DFT results

## reaction Ti(N(CH3)2)2(NH)Cl* → Ti(N(CH3)2)2Cl* + NH* on N/Ti-terminated TiN(100)
optB88-vdW//rev-vdW-DF2 results
remark: this method puts whole depositions too far uphill
ΔrE for separately adsorbed species: 2.11 eV

## hydroxylated monoclinic ZrO₂(001) with 7.5 bridging OH/nm², reaction O-H* + Zr(NMe2)4 → O-Zr(NMe2)3* + HNMe2 (first ligand exchange), 1.07 nm² cell
ωB97M-V//r2SCAN+rVV10 results
remark: not checked against measurements
reaction energy at the most stable site found, from separated reactants to separated products: -3.05 eV

## step in which adsorbed N₂H₄ and adsorbed F react to give adsorbed NH₂NH and adsorbed HF on Mo(111)
optB88-vdW//rev-vdW-DF2 results
remark: not checked against measurements
ΔrE for separately adsorbed species: 0.43 eV

## bond scission of adsorbed COH that gives CO* and H* on iridium (111)
rev-vdW-DF2 results
remark: not checked against measurements
ΔrE for separately adsorbed species: -0.70 eV

## Si(111) with one H bonded to every outermost Si atom, etch step (*Si)SiH2Cl → *SiH + SiHCl(g) (SiHCl leaving), 1.15 nm² cell
r2SCAN+rVV10 results
remark: this method missed its lab check on desorption
reaction energy including product desorption: 2.54 eV

## bond scission of adsorbed AlHI that gives AlH* and I* on copper (111)
RPBE//rev-vdW-DF2 results
remark: this method puts whole depositions too far uphill; an adsorbate has partly split
ΔrE for separately adsorbed species: -0.03 eV

## reaction of adsorbed TiBr₄ with adsorbed H to give adsorbed TiBr₃ and adsorbed HBr on Al-terminated γ-TiAl(110)
RPBE//rev-vdW-DF2 results
remark: this method puts whole depositions too far uphill; may include the slab's own magnetism
ΔrE for separately adsorbed species: 1.63 eV

## bare Ru(0001), reaction Ru(dmbd)(CO)3 → Ru(dmbd)(CO)2* + CO* (Ru(dmbd)(CO)3 = tricarbonyl(2,3-dimethylbutadiene)ruthenium) at a full inhibitor layer of aniline (bound by aniline → C6H6N* + ½ H2; 1.9 per nm²), 1.57 nm² cell
optB88-vdW//r2SCAN+rVV10 results
remark: not checked against measurements
adsorbed-product state energy with respect to the isolated reactants: -3.53 eV

## amorphous SiO2 with 4.1 OH per nm², carrying the product of O-H* + RuCp2 → O-Ru(C5H5)* + CpH, reaction Ru(C5H5)* + H2 → RuH* + CpH, 1.45 nm² cell
optB88-vdW//r2SCAN+rVV10 results
remark: not checked against measurements; one patch of a glass that a learned potential made; the precursor's own reaction is doubtful; the slab has a lower form
adsorbed-product state energy with respect to the isolated reactants: 0.06 eV
reaction energy including product desorption, relative to the separated reactants: 4.10 eV
reaction energy between isolated reactants and isolated products, surface annealed: 2.92 eV
energy cost of desorbing the volatile by-product: 4.04 eV

## Al* + TaBr₅* → AlBr* + TaBr₄* on Al-terminated Al₃Ta(110)
r2SCAN+rVV10//rev-vdW-DF2 results
remark: this method puts whole depositions too far uphill; the surface itself rearranges
ΔrE for separately adsorbed species: -0.72 eV

## the reaction cyclo[CCCHCHCHCH]* → CCHCHCHCHC* on Si-terminated C54-TiSi2(111)
rev-vdW-DF2 results
remark: not checked against measurements
ΔrE for separately adsorbed species: 0.92 eV

## bare W(110), reaction [C2H3O2]* + HfCl4 → Cl* + [C2H3O2]HfCl3* at a full inhibitor layer of acetic acid (bound by AcOH → C2H3O2* + ½ H2; 7.4 per nm²), 1.48 nm² cell
r2SCAN+rVV10 results
remark: not checked against measurements; a chelated product may be lower
adsorbed-product state energy with respect to the isolated reactants: -1.03 eV

## the reaction CH3NH2* → CH2NH2* + H* on Ru/Si-terminated CsCl-type RuSi(110)
r2SCAN+rVV10//rev-vdW-DF2 results
remark: not checked against measurements
ΔrE for separately adsorbed species: 0.60 eV

## formation of iPr-amd* and SiH₂* from SiH₂N(C(CH₃)(NCH(CH₃)₂))(CH(CH₃)₂)* on the (0001) surface of cobalt, iPr-amd: N,N'-diisopropylacetamidinate
rev-vdW-DF2 results
remark: not checked against measurements
ΔrE for separately adsorbed species: -0.07 eV

## amorphous HfO₂ with 6.7 OH/nm², reaction O-[C5H13O2Si]* + Hf(OtBu)4 → O-Hf(OtBu)3* + [C5H13O2Si]OtBu* (Hf(OtBu)4 = tetrakis(tert-butoxo)hafnium) at a full inhibitor layer of trimethoxy(propyl)silane (bound by Si(nPr)(OMe)3 + H* → SiC5H13O2* + CH4O; 2.5 per nm²), less one molecule per cell,, 1.19 nm² cell
optB88-vdW//r2SCAN+rVV10 results
remark: not checked against measurements; one patch of a glass that a learned potential made
adsorbed-product state energy with respect to the isolated reactants: 0.24 eV

## the reaction AlHBr* → AlH* + Br* on Al-terminated Al3Ti(110)
r2SCAN+rVV10//rev-vdW-DF2 results
remark: this method puts whole depositions too far uphill
ΔrE for separately adsorbed species: 0.29 eV